Calculated properties

Q: What does rSCAN give for a neutral vacancy on the niobium sublattice in RbNbSe3 in Pm (cell size N_atoms = 30)?
A: The total spin magnetic moment of the cell is 0.928 Bohr magnetons and the largest atomic spin magnetic moment is 0.138 Bohr magnetons.

Q: What does LDA give for a 2D sheet of 2H-MoTe2 in P63/mmc (2 monolayers)?
A: The CBM effective mass is 0.50 m_e.